r2SCAN gives tetragonal ZrZn$_{2}$Sb (I$\bar{4}$m2, no. 119) a cell length a of 4.008 angstrom, a c-axis lattice parameter of 9.257 angstrom, a mass density of 7.677 g cm⁻³, a mean nearest-neighbour distance of 2.834 angstrom and a shortest interatomic distance d$_{min}$ of 2.834 angstrom.